crystal	symmetry	functional	V/N [Å³/atom]
C₄Hf₅Pb₂	P3̄m1	DFT (r2SCAN)	17.0